First-principles data

H-terminated Si(110) (one H per top Si atom) with 4.8 H per nm² replaced by Br, removal of one surface atom as SiBr(g), cell area 1.25 nm²
functional: HSE06//r²SCAN+rVV10
remark: not checked against measurements; an upper bound
removal energy (at the easiest site found, with any ligands taken from the surface): 5.14 eV

bare Al(110) following sulfur adsorption, 17.8 × 10¹⁴ cm⁻² S added, removal of one surface atom as Al(g), cell area 0.90 nm²
functional: rev-vdW-DF2//r²SCAN+rVV10
remark: not checked against measurements; a rebuilt layer, which a real surface needn't reach; an upper bound
removal energy (at the easiest site found, with any ligands taken from the surface): 4.06 eV